Simulation summary

amorphous oxide with a metal composition of In:Ga:Zn = 4:2:3, O atom (bonded to 2 In and 2 Zn at 2.05 to 2.37 Å), melt-quench model no. 1, without defects; HSE06 on r2SCAN geometries (remark: such values missed their lab check; a learned potential made the glass); ¹⁷O NMR quadrupolar coupling parameter C_Q 1.97 MHz
amorphous form of InGaZnO4, O atom (bonded to 1 In, 1 Ga and 2 Zn; 3.00 Å from the defect) at interstitial H (charge +1; as a hydroxyl; nearest metals Ga at 2.4 Å, Zn at 2.5 Å, In at 2.7 Å, Ga at 2.8 Å and In at 3.1 Å); LAK on r2SCAN geometries (remark: such values missed their lab check; a learned potential made the glass; the sign means little, as η is near 1); ¹⁷O NMR quadrupolar coupling parameter C_Q -1.18 MHz